Simulation summary

According to DFT (r2SCAN), an O atom (bonded to 2 Ga and 2 Zn; 3.24 Å from the defect) at interstitial H (charge -1; as a hydroxyl; nearest metals Ga at 2.6 Å, Ga at 2.6 Å, Zn at 3.1 Å, Zn at 3.1 Å and Zn at 3.2 Å) in a-InGaZnO4 obtained at a quenching rate of 3 K ps⁻¹ (remark: such values missed their lab check; a learned potential made the glass; metals trap two of the electrons, and in HSE06 such forms are almost never as stable as charge +1; includes a lasting rearrangement of the glass) has a ¹⁷O quadrupole coupling constant (C_Q) of -3.19 MHz and a quadrupole asymmetry parameter η of 0.15.